First-principles data

rutile TiO2 with 4 Zn for Ti and 8 Sb for Ti in 12 formula units, lowest arrangement found, stress-free, space group P42/mnm, the ideal rutile cell's axes a ≤ b | LDA (remark: not checked against measurements) | a 4.646 Å | b lattice parameter 4.646 Å | c-axis length 3.091 Å | volume per formula unit 33.36 Å³
short-circuited CoSi₂(001)/Hf₀.₅Zr₀.₅O₂(001)/CoSi₂(001) capacitor with a ferroelectric Pca2_1 film and Si-terminated electrodes, 8 cation planes thick, ordered alloy, fluorite-type CoSi2 strained to fit the film, abrupt single-domain model, polarization counted from cubic fluorite, with 1/2 O removed for each outermost cation at its top interface, polarized toward the top interface | PBEsol with a finer k-mesh on r2SCAN+rVV10 geometries (remark: the same calculation in HSE06 missed its lab check; the electrode is strained by up to 5.1%) | Φ_n (P pointing away from the interface) 1.26 eV | conduction-band offset from the electrode Fermi level (P toward the interface) 1.12 eV | E_F − E_V at the interface that the polarisation points away from 2.76 eV | p-type SBH (polarization into the interface) 2.90 eV
pristine Ir(111), band of the symmetric C-H stretch of CH3 bonded to C (the lower in wavenumber of 2 such; one mode per cell) at the reacting site before the step ZnEt* → Zn* + Et* (earlier: ZnEt2 dissociates at its bond to Et), 1.0 nm² cell | r2SCAN+rVV10 (remark: noisy force constants) | Cartesian harmonic force constant k coupling the two atoms along their bond 28.1 eV/Å²
interstitial Pd in amorphous ZrB₂, relaxed from the largest voids, mean over sites | r²SCAN (remark: this method missed its lab check; a learned potential made the glass; single hops understate the barrier to diffusion) | migration barrier of the lowest-energy single hop, relative to its starting site 2.09 eV | saddle-point energy of the lowest-barrier hop relative to bulk Pd 1.70 eV
a-InGaO (In:Ga = 1:1), O atom (bonded to 2 In and 1 Ga at 1.81 to 2.17 Å) (the lower in coupling of 2 such), defect-free, quenched sample 7 | r2SCAN with semicore states (remark: such values missed their lab check; a learned potential made the glass) | oxygen-17 quadrupolar coupling C_Q 4.39 MHz
a-InZnO (In:Zn = 1:3), In atom (bonded to 6 O at 2.14 to 2.30 Å), defect-free, quenched sample 7 | LAK on r2SCAN geometries (remark: such values missed their lab check, which had only other elements; a learned potential made the glass) | C_Q(¹¹⁵In) -170 MHz
argutite (germania), Sb_Ge–V_Ge pair, charge -2, spin 1/2, about C1 symmetry, nucleus: O with 3 Ge at 1.88 to 1.93 Å, 2.47 Å from the atom with the most spin | HSE | ¹⁷O isotropic hyperfine coupling constant -16.7 MHz | anisotropic ¹⁷O hyperfine coupling constant b (A∥ = a + 2b) -13.5 MHz | ¹⁷O quadrupolar coupling constant C_Q 7.03 MHz | η_Q 0.08 | atomic spin population (Voronoi partitioning) 0.071 electrons | s-orbital spin population in the atom's PAW sphere 0.003 electrons
O diffusion along the Σ7 (21-30)[0001] symmetric tilt grain boundary in hcp Ru | GGA-PBEsol (remark: the same calculation in r2SCAN missed its lab check) | total activation energy for diffusion along [0001] 0.76 eV | total activation energy for diffusion along [4-510] 2.52 eV | activation energy difference relative to bulk diffusion, along the easiest direction -0.27 eV | activation energy in the easiest direction minus the bulk value, plus the segregation energy -2.46 eV
a free-standing (010) film of 6 cation layers cut from antipolar orthorhombic (Pbca) Hf0.5Zr0.5O2, indexed on a 10.0 × 5.2 × 5.1 Å cell, Hf and Zr in alternate planes, with 2 H2O taken up on each face per 51 Å² cell | r2SCAN+rVV10 (remark: not checked against measurements; the bare film is only metastable; sensitive to the arrangement of H) | ionisation energy change ΔIE from the bare film (bulk band-edge reference, two-face average) -1.44 eV
Al(C₂H₅)₃* → Al(C₂H₅)₂* + C₂H₅* step on a mixed Al/Rh-terminated RhAl(110) slab carrying 4.0 co-adsorbed C₂H₅ per nm² beforehand, 1.01 nm² cell | rev-vdW-DF2 (remark: this method missed its lab check on clean surfaces' barriers; it may split as it lands; the barrier may be too high, as the path starts above the reactants' lowest state; the layer rearranges into a higher form than its reference, and a lower one may exist; the saddle is mainly another motion than the bond's breaking) | forward barrier E_a,fwd, referenced to the adsorbed reactant 0.74 eV
HCO adsorbed on Al/Cu-terminated θ-CuAl₂(101) | rev-vdW-DF2 (remark: the surface itself rearranges) | shortest interfacial C–Al bond, adsorbate C to surface Al 2.00 Å | shortest interfacial C–Cu bond, adsorbate C to surface Cu 2.06 Å | shortest interfacial O–Al bond, adsorbate O to surface Al 1.83 Å | r(C–H) within the adsorbate 1.10 Å | r(C–O) within the adsorbate 1.51 Å
BH₃* → BH₂* + H* on Mo(110) precovered with 4.5 N(CH₃)₂/nm², 1.12 nm² cell | r2SCAN+rVV10//rev-vdW-DF2 (remark: the same calculation in rev-vdW-DF2 missed its lab check on clean surfaces' barriers; the layer rearranges into a higher form than its reference, and a lower one may exist; any barrier to entering the layer is left out) | transition-state energy relative to the gas-phase reactant -2.42 eV
amorphous mixed oxide of indium, gallium and zinc in the atomic proportions 3:1:2, O atom (of those within 4 Å) whose 1s level changes most at interstitial H (charge -1) | HSE06 ΔSCF on r2SCAN geometries (remark: not checked against measurements; a learned potential made the glass; without the cell's charged background, about 0.2 eV higher per unit of positive charge; some sites aren't minima in HSE06; some sites include a lasting rearrangement of the glass; most sites probably have a lower form) | mean shift in O 1s core-electron binding energy (ΔCEBE) across 28 sites, measured from the oxygen average in the defect-free film -0.24 eV | XPS binding-energy shift of O 1s from the oxygen average in the defect-free film (lowest value among 28 sites) -0.86 eV | highest O 1s core-level shift among 28 sites, relative to the mean O 1s binding energy of the defect-free film 0.32 eV
otherwise clean AlAs(001)-c(4×4)β, reaction Cl* → Cl(g) (desorption of a radical) at a surface As atom, a neighbouring As bears nothing, the dimer is the middle one of its block, 1.28 nm² cell | r2SCAN+rVV10 (remark: not checked against measurements; includes a rearrangement of the surface; the surface rearranged as it relaxed) | E_des 1.93 eV
titanium disilicide (TiSi₂) (space group Cmcm), vacancy-mediated migration of Ag, on Ti's site, paired with a vacancy of Ti, axes a < c < b | PBEsol on r2SCAN geometries (remark: the same calculation in r2SCAN missed its lab check; an upper bound) | E_a for diffusion at constant c_v 4.00 eV
the aqueous oxidation of the Si-H bond of SiH3-H by H2SO5, 3 further explicit waters, etchant at 1 mol/L, its parts already together, one-step oxidation | ωB97M-V/C-PCM//B3LYP-D4 (remark: this method missed its lab check) | Gibbs free energy of association of the separated reactants into the reactant complex at 25 °C 30.0 kJ/mol | free energy of the product complex with respect to the isolated reactants at 25 °C -409.2 kJ/mol
hexagonal gallium(III) nitride, Sn_Ga–Hᵢ pair, net spin 1 μB at charge +1 and 0 μB at charge 0, in a metastable form at charge +1 | DD-r2SCAN (remark: one charge is never the lowest (negative U)) | mass-weighted lattice relaxation ΔQ between the +1 and 0 charge states 2.03 amu^½ Å | max. atomic displacement, +1/0 0.28 Å
amorphous Ga-Zn oxide (Ga:Zn = 5:1), Ga atom (with a share of the trapped electrons; neighbours O at 1.86, 1.89 and 1.91 Å; nearest metal Ga at 2.40 Å; 1.43 Å from the defect) at an O vacancy with one H 2.2 Å away (charge -1; as H on metal; the missing O was bonded to 2 Ga and 1 Zn; the metals nearest to the vacant site are Ga at 1.4 Å, Ga at 1.6 Å, Zn at 2.4 Å, Ga at 2.7 Å and Zn at 3.1 Å) | LAK on r2SCAN geometries (remark: such values missed their lab check; a learned potential made the glass; metals trap two of the electrons; the sign means little, as η is near 1) | ⁷¹Ga C_Q -16.5 MHz | asymmetry parameter η of the electric field gradient tensor 0.89
amorphous mixed oxide of indium, gallium and zinc in the atomic proportions 1:4:1, Ga atom (bonded to 4 O at 1.85 to 1.88 Å), defect-free, quenched sample 6 | r2SCAN with semicore states (remark: such values missed their lab check; a learned potential made the glass) | ⁷¹Ga C_Q 18.1 MHz
ZrSi2 (space group Cmcm), Cu on Si's site, the lowest of the inequivalent sites | PBEsol on r2SCAN geometries (remark: not checked against measurements) | Cu impurity formation energy, referenced to bulk Cu and bulk Si 0.29 eV
a-InGaO (In:Ga = 3:1), O atom (bonded to 2 In and 1 Ga; 2.39 Å from the defect) at interstitial H (charge -1; as H on metal; nearest metals In at 1.8 Å, Ga at 2.1 Å, In at 2.7 Å, In at 2.9 Å and In at 3.3 Å) | r²SCAN (remark: such values missed their lab check; a learned potential made the glass; usually not the lowest form at this charge) | oxygen-17 quadrupolar coupling C_Q 3.67 MHz | asymmetry parameter η of the electric field gradient tensor 0.69
the second transition state in the aqueous cleavage of the Si-Ge bond of Si(GeH3)2(OH)-GeH3 (a cluster model of SiGe) by OH⁻ with N(CH3)4⁺, 3 further explicit waters, etchant at 1 mol/L, its parts already together, associative path; at this point: Si-Ge breaks | ωB97M-V/SMD//B3LYP-D4 (remark: the vibrations don't confirm a saddle) | Wiberg bond order between the central Si and the leaving Ge 0.38 | q_IAO(central Si) 0.99 e | intrinsic atomic orbital (IAO) charge of the departing germanium -0.25 e
neutral loss of SiH₃ on electron ionization of gaseous Nb(SiH₃)F₄ (products: NbF₄⁺ + SiH₃ + 2 e⁻) | CCSD(T)//ωB97X-D3(BJ) (remark: not checked against measurements) | thermodynamic threshold (T = 0 K) 10.02 eV
a 5-atom Fe cluster on TiN(111), with a full layer of NH in the places of the next N, lowest flat-lying form | r2SCAN+rVV10 (remark: its magnetic state differs between methods; an idealized termination; the flat form isn't level) | shortest Fe-Fe bond length in the cluster 2.45 Å | nearest-neighbor distance to a surface N atom 1.93 Å | cluster charge by Bader (QTAIM) partitioning 2.65 e | m_s of the cluster (Hirshfeld, net) 16.8 μB | adhesion energy of the cluster to the support, without cluster relaxation energy (positive = attractive) 6.62 eV